Simulation summary

Within DFT (r2SCAN), a Zn atom (bonded to 4 O; 3.78 Å from the defect) at interstitial H (charge -1; as H on metal; nearest metals Zn at 1.7 Å, Ga at 1.8 Å, Zn at 2.7 Å, Ga at 2.9 Å and Zn at 3.0 Å) in amorphous form of InGaZnO4 (remark: such values missed their lab check; a learned potential made the glass; usually not the lowest form at this charge) is found to have a ⁶⁷Zn quadrupole coupling C_Q (eQV_zz/h) of -20.1 MHz and an EFG asymmetry parameter η of 0.71.